Simulation summary

When antiperovskite La3InN [Pm-3m, No. 221] ((001) biaxial strain, ε_∥ = +2.4%, ε_⊥ = 0) is calculated with PET-MAD-S 1.6 (machine-learned potential), the strain energy is 13.37 meV per atom and the avg. in-plane stress (+ = tension) is 3.225 GPa.

We ran DFT-PBE on Al6 Hf1 O12 Sr1 [C2, No. 5] ((001) biaxial strain, ε_∥ = +1.5%, ε_⊥ = 0) and found that its strain energy is 1.630 meV per atom and its avg. in-plane stress (+ = tension) is 1.722 GPa.

When Hf1 O8 Ti3 [C222, No. 21] (+3% (100) biaxial strain) is calculated with GFN1-xTB (tight binding), the strain energy is 10.74 meV per atom and the avg. in-plane stress (+ = tension) is 5.226 GPa.

When E-phase TiNiSi (+1.5% (001) biaxial strain) is calculated with CHGNet 0.3.0 (machine-learned potential), the strain energy is 1.207 meV per atom and the avg. in-plane stress (+ = tension) is 1.280 GPa.

When Ge1 O4 Si1 [I-4, No. 82] (+2% axial strain along [001] at fixed cross-section) is calculated with DFT-PBEsol, the strain energy is 0.891 meV per atom and the uniaxial stress σ (positive in tension) is 1.322 GPa.

When Ge1 Sc2 Se2 Te2 [I-4m2, No. 119] (+3% axial strain along [100] at fixed cross-section) is calculated with PET-OMAD-S (machine-learned potential), the strain energy is 8.843 meV per atom and the uniaxial stress σ (positive in tension) is 3.456 GPa.

When A7 Sb (+2.25% (0001) biaxial strain) is calculated with DFT-r2SCAN, the strain energy is 9.086 meV per atom and the avg. in-plane stress (+ = tension) is 2.146 GPa.

When Cd1 Fe1 O1 S1 [R3m, No. 160] (-1.5% axial strain along [0001] at fixed cross-section) is calculated with PET-OMat-S (machine-learned potential) (remark: doubtful: it relaxed to a cell whose proportions differ from the given one's by over 8%), the strain energy is 1.800 meV per atom and the uniaxial stress σ (positive in tension) is -2.463 GPa.

When C6 Nb1 Ta4 Ti1 [P3m1, No. 156] (+2.4% axial strain along [0001] at fixed cross-section) is calculated with PET-OMat-S (machine-learned potential), the strain energy is 9.416 meV per atom and the uniaxial stress σ (positive in tension) is 11.21 GPa.

When CsCl-type ErZn (-2% uniaxial deformation along [110]) is calculated with PET-OMat-S (machine-learned potential), the strain energy is 2.456 meV per atom and the uniaxial stress σ (positive in tension) is -1.759 GPa.

When Cr1 Ni3 Se4 Tl2 [P-4m2, No. 115] (-1% uniaxial deformation along [001]) is calculated with SevenNet-0 (machine-learned potential) (remark: doubtful: it relaxed to a cell whose proportions differ from the given one's by over 8%), the strain energy is 0.126 meV per atom and the uniaxial stress σ (positive in tension) is -0.191 GPa.

When AgAu2Sn [Pmm2] (+1.2% uniaxial strain along [010]) is calculated with PET-OMat-S (machine-learned potential), the strain energy is 0.643 meV per atom and the uniaxial stress σ (positive in tension) is 0.776 GPa.

When TaNbAsP [Pmm2] (-1.5% biaxial strain in the (001) plane) is calculated with DFT-PBE, the strain energy is 8.717 meV per atom and the avg. in-plane stress (+ = tension) is -5.344 GPa.

We ran DFT (LDA) on a 2D form of S2 Zr1 (uniaxially strained by -0.75% along a shortest lattice vector) and found that its strain energy is 0.538 meV per atom and its in-plane uniaxial stress (+ tensile, − compressive) is -0.627 N/m.

We ran DFT-PBEsol on Al1 N2 Sc1 [C2/m, No. 12] (+3% (001) biaxial strain) and found that its strain energy is 23.50 meV per atom and its avg. in-plane stress (+ = tension) is 12.13 GPa.

When CsCl-type CsAu [Pm-3m, No. 221] (+2% uniaxial deformation along [110]) is calculated with DFT-PBE, the strain energy is 0.766 meV per atom and the uniaxial stress σ (positive in tension) is 0.289 GPa.